| Formula | Case | Theory | Remark | Result |
|---|---|---|---|---|
| interstitial O near the interface of amorphous SiO2 on amorphous InGaZnO4 | 1.6 Å into the amorphous SiO2 from interface 2, bonded to 2 O at charge +2, bonded to 2 Si at charge -2 | r²SCAN | one site in one model; one charge is only metastable; not converged with the cell's size; its depth differs with its charge; the same calculation in HSE06 missed its lab check | ε(+1/0) − E_VBM, a-InGaZnO4 -1.28 eV |
| O vacancy with added NH near the interface of amorphous Al2O3 on amorphous InGaZnO4 | 6.4 Å into the amorphous InGaZnO4 from interface 1 | r²SCAN | one site in one model; a metastable level in HSE06; the glass itself may hold the carrier; the same calculation in HSE06 missed its lab check | ε(+1/0) − E_VBM, a-InGaZnO4 0.50 eV |
| missing O atom near the interface of amorphous HfO2 with amorphous InGaZnO4 | 6.3 Å into the amorphous InGaZnO4 from interface 1, at a site bonded to 2 Ga + 1 In | HISS | one site in one model; the glass itself may hold the carrier; a nearby site is lower; a lower state of another sort isn't counted; includes a wider rearrangement of the stack; not converged with the cell's size; a lower structure may be missing; the same calculation in HSE06 missed its lab check | ε(+2/0) − E_VBM, a-InGaZnO4 2.94 eV |